Computed values

PET-MAD-S 1.6 (machine-learned potential) run on In2AlAsSb2 (I-4m2, tetragonal) finished: elastic tensor component C44 = 31.56 GPa, Hill-averaged Poisson ratio = 0.297, empirically estimated Vickers hardness = 3.456 GPa, polycrystalline longitudinal elastic wave velocity vl = 3.925 km s⁻¹, aggregate shear-wave velocity VS = 2.108 km s⁻¹, ΘD (elastic) = 223.3 K
PET-MAD-S 1.6 (machine-learned potential) run on TaHf2Si3C6 (P3m1, trigonal) finished: elastic tensor component C44 = 49.29 GPa, Hill-averaged Poisson ratio = 0.294, polycrystalline longitudinal elastic wave velocity vl = 6.358 km s⁻¹, aggregate shear-wave velocity VS = 3.434 km s⁻¹, ΘD (elastic) = 488.0 K
PET-OMat-S (machine-learned potential) run on Li2TaAsO6 (R-3, rhombohedral) finished: elastic tensor component C44 = 135.0 GPa, Hill-averaged Poisson ratio = 0.216, polycrystalline longitudinal elastic wave velocity vl = 7.112 km s⁻¹, aggregate shear-wave velocity VS = 4.278 km s⁻¹, ΘD (elastic) = 656.4 K
DFT-PBE run on YScN2 (P4/mmm, tetragonal) finished: elastic tensor component C44 = 138.7 GPa, Hill-averaged Poisson ratio = 0.195, polycrystalline longitudinal elastic wave velocity vl = 8.317 km s⁻¹, aggregate shear-wave velocity VS = 5.118 km s⁻¹, ΘD (elastic) = 710.7 K
DFT (r2SCAN) run on IrCo3Si4 (R3) finished: elastic tensor component C44 = 106.5 GPa, Hill-averaged Poisson ratio = 0.309, polycrystalline longitudinal elastic wave velocity vl = 6.678 km s⁻¹, aggregate shear-wave velocity VS = 3.509 km s⁻¹, ΘD (elastic) = 520.6 K
PET-OMat-S+D3(BJ) (machine-learned potential) run on InGa2P3 (P63mc, hexagonal) finished: elastic tensor component C44 = 33.66 GPa, Hill-averaged Poisson ratio = 0.273, empirically estimated Vickers hardness = 6.051 GPa, polycrystalline longitudinal elastic wave velocity vl = 5.417 km s⁻¹, aggregate shear-wave velocity VS = 3.026 km s⁻¹, ΘD (elastic) = 358.2 K
MACE-MPA-0 (machine-learned potential) run on MnCo2Pt3Ni2 (P4mm, tetragonal) finished: elastic tensor component C44 = 114.0 GPa
PET-MAD-S 1.6 (machine-learned potential) run on Sc3InN4 (I4/mmm) finished: elastic tensor component C44 = 154.0 GPa, Hill-averaged Poisson ratio = 0.206, polycrystalline longitudinal elastic wave velocity vl = 8.287 km s⁻¹, aggregate shear-wave velocity VS = 5.044 km s⁻¹, ΘD (elastic) = 731.6 K
DFT-PBEsol run on TiN finished: elastic tensor component C44 = 165.1 GPa, Hill-averaged Poisson ratio = 0.234, polycrystalline longitudinal elastic wave velocity vl = 10.14 km s⁻¹, aggregate shear-wave velocity VS = 5.979 km s⁻¹, ΘD (elastic) = 937.0 K; vs measured: C44 170 GPa (cubic), Poisson's ratio 0.25, longitudinal speed of sound 9.4 km/s (Brillouin scattering), transverse speed of sound 5.72 km/s (Brillouin scattering), Debye temperature 636 K (B1, calorimetric, computed per mole of metal atoms only, low-temperature specific heat)
MACE-MPA-0 (machine-learned potential) run on AlNbN2 (R-3m, rhombohedral) finished: elastic tensor component C44 = 149.0 GPa, Hill-averaged Poisson ratio = 0.258, polycrystalline longitudinal elastic wave velocity vl = 8.616 km s⁻¹, aggregate shear-wave velocity VS = 4.921 km s⁻¹, ΘD (elastic) = 762.3 K
DFT-PBE run on InAl2AsSb2 (P3m1, trigonal), constrained to the GaAl2AsSb2 lattice (remark: doubtful) finished: elastic tensor component C44 = 22.79 GPa, Hill-averaged Poisson ratio = 0.340, polycrystalline longitudinal elastic wave velocity vl = 4.423 km s⁻¹, aggregate shear-wave velocity VS = 2.179 km s⁻¹, ΘD (elastic) = 240.3 K
PET-OMat-S (machine-learned potential) run on TaW3N4 (P-3m1) finished: elastic tensor component C44 = 208.2 GPa, Hill-averaged Poisson ratio = 0.256, polycrystalline longitudinal elastic wave velocity vl = 6.339 km s⁻¹, aggregate shear-wave velocity VS = 3.629 km s⁻¹, ΘD (elastic) = 548.6 K
PET-OMat-S (machine-learned potential) run on GaIn2BBi4 (P3m1, trigonal) finished: elastic tensor component C44 = 14.20 GPa
PET-OMat-S (machine-learned potential) run on HgMgSeTe (P4/mmm, tetragonal) finished: elastic tensor component C44 = 19.54 GPa, Hill-averaged Poisson ratio = 0.297, polycrystalline longitudinal elastic wave velocity vl = 3.451 km s⁻¹, aggregate shear-wave velocity VS = 1.853 km s⁻¹, ΘD (elastic) = 208.6 K
DFT-PBEsol run on In6PAs5 (P3m1, trigonal) finished: elastic tensor component C44 = 23.34 GPa, Hill-averaged Poisson ratio = 0.299, empirically estimated Vickers hardness = 4.007 GPa, polycrystalline longitudinal elastic wave velocity vl = 4.119 km s⁻¹, aggregate shear-wave velocity VS = 2.204 km s⁻¹, ΘD (elastic) = 242.2 K
PET-OMAD-S (machine-learned potential) run on MgCu2N2 (P-3m1) finished: elastic tensor component C44 = 68.86 GPa, Hill-averaged Poisson ratio = 0.363, polycrystalline longitudinal elastic wave velocity vl = 6.003 km s⁻¹, aggregate shear-wave velocity VS = 2.781 km s⁻¹, ΘD (elastic) = 430.6 K
optB88-vdW run on YS (Fm-3m, cubic), constrained to the ScS lattice finished: elastic tensor component C44 = 24.64 GPa, Hill-averaged Poisson ratio = 0.336; vs measured: unstrained YS (NaCl type, Fm-3m): Poisson's ratio 0.284 (polycrystal)
MACE-MPA-0 (machine-learned potential) run on Ta3Zr2N5 (R-3m, rhombohedral) finished: elastic tensor component C44 = 103.9 GPa, Hill-averaged Poisson ratio = 0.406, polycrystalline longitudinal elastic wave velocity vl = 5.805 km s⁻¹, aggregate shear-wave velocity VS = 2.305 km s⁻¹, ΘD (elastic) = 345.3 K
PET-MAD-S 1.6+D3(BJ) (machine-learned potential) run on NaAgSe (P4/nmm, tetragonal) finished: elastic tensor component C44 = 11.73 GPa, Hill-averaged Poisson ratio = 0.357, polycrystalline longitudinal elastic wave velocity vl = 3.361 km s⁻¹, aggregate shear-wave velocity VS = 1.583 km s⁻¹, ΘD (elastic) = 187.1 K
MACE-MPA-0 (machine-learned potential) run on CaZnO2 (P-6m2) finished: elastic tensor component C44 = 55.35 GPa
PET-OMAD-S (machine-learned potential) run on Sn2CdSe3 (P-3m1) finished: elastic tensor component C44 = 27.95 GPa, Hill-averaged Poisson ratio = 0.339, polycrystalline longitudinal elastic wave velocity vl = 3.571 km s⁻¹, aggregate shear-wave velocity VS = 1.763 km s⁻¹, ΘD (elastic) = 201.6 K
SevenNet-0+D3(BJ) (machine-learned potential) run on SrCaHf2O6 (P4/mmm, tetragonal) finished: elastic tensor component C44 = 62.27 GPa, Hill-averaged Poisson ratio = 0.277, polycrystalline longitudinal elastic wave velocity vl = 6.421 km s⁻¹, aggregate shear-wave velocity VS = 3.566 km s⁻¹, ΘD (elastic) = 492.9 K
PET-OMAD-S (machine-learned potential) run on HfWC2 (P4/mmm) finished: elastic tensor component C44 = 113.0 GPa, Hill-averaged Poisson ratio = 0.281, polycrystalline longitudinal elastic wave velocity vl = 5.843 km s⁻¹, aggregate shear-wave velocity VS = 3.224 km s⁻¹, ΘD (elastic) = 479.3 K
MACE-MPA-0+D3(BJ) (machine-learned potential) run on wurtzite AlSb finished: elastic tensor component C44 = 22.42 GPa, Hill-averaged Poisson ratio = 0.318, empirically estimated Vickers hardness = 3.693 GPa, polycrystalline longitudinal elastic wave velocity vl = 4.634 km s⁻¹, aggregate shear-wave velocity VS = 2.393 km s⁻¹, ΘD (elastic) = 259.9 K; vs measured: AlSb (F-43m): Knoop hardness 4 GPa, longitudinal speed of sound 4.85 km/s (298 K), transverse speed of sound 2.84 km/s, Debye temperature 292 K (referred to 0 K); AlSb (zincblende, F-43m): Poisson's ratio 0.33